When Ce2N2Te in P-3m1 is calculated with WC, the direction-averaged hole mass m<sub>h</sub> (harmonic mean) is 0.963 m_e.